Calculated properties

ZrCuSi2 [P4/nmm] (-2% biaxial strain in the (001) plane) was studied in PBEsol, where its density of states within about 0.2 eV of the Fermi level equals 0.367 states/eV per atom, its energy relative to the unstrained cell equals 10.11 meV/atom and its mean in-plane stress, positive in tension equals -5.567 GPa.
Within RPBE, Cd<sub>3</sub>CSe [Pmmm] is found to have a density of states within about 0.2 eV of the Fermi level of 0.146 states/eV per atom.